DFT results

We ran revTPSS on CdPb$_{3}$Se$_{3}$Te (R3m) (remark: doubtful: it relaxed to a cell whose proportions differ from the given one's by over 8%) and found that its volume per atom is 30.6 Å^3/atom.